Calculated properties

Task: estimate the rev-vdW-DF2 result for an ordered monolayer of the carboxylic acid C13H23F3O2 (R-COOH → RCOO* + ½ H2, R = 12,12,12-trifluorododecyl) on bare W(110) (4.72 molecules per nm², 1 per cell) (remark: not checked against measurements).
Answer: bare-substrate work function 5.07 eV

Q: What does DFT-r2SCAN give for a Zn atom (bonded to 4 O; to 5 O without the defect; 2.40 Å from the defect) at an O vacancy (charge +2; the missing O was bonded to 2 In and 2 Zn; nearest metals Zn at 2.3 Å, Zn at 2.4 Å, In at 2.4 Å, In at 2.7 Å and Zn at 2.9 Å) in amorphous In-Zn oxide (In:Zn = 1:5) (remark: not checked against measurements; a learned potential made the glass; without the cell's charged background, about 0.2 eV higher per unit of positive charge; with the core hole its sign may differ)?
A: The Zn 1s BE shift (initial state only) vs. mean Zn BE of the defect-free film is 0.12 eV and the ΔE$_{B}$(Zn 1s, initial state) with respect to the same site in the defect-free cell is 0.55 eV.

Task: estimate the DFT-HSE06 result for interstitial Cl in amorphous InGaZnO4 of low density (5.24 g/cm³) (Fermi level at the conduction band minimum, against ½Cl2) (remark: a learned potential made the glass; not checked against measurements).
Answer: std. dev. of formation energy over sites, q = -1 0.22 eV

Task: estimate the DFT-HSE06 result for near-interfacial V_O (H added) in Si$_{4}$O$_{5}$N$_{2}$/Si(001) (1.5 Å deep in a-Si$_{4}$O$_{5}$N$_{2}$, measured from interface 1) (remark: one site in one model; one charge is only metastable; the passivant doesn't stay bonded at the defect; its rebonding leaves an atom further out short of a bond; this method missed its lab check).
Answer: E$_{t}$ − E$_{v}$ (+1/0), Si 1.41 eV